Calculated properties

- La3(TeO6)(BO3) (P63): r²SCAN shifted to the HSE06 gap long-wavelength index of refraction 1.89, ε∞ 3.58, n at 589 nm 1.92, long-wavelength birefringence 0.000, double refraction for 589 nm light 0.001, Vd 48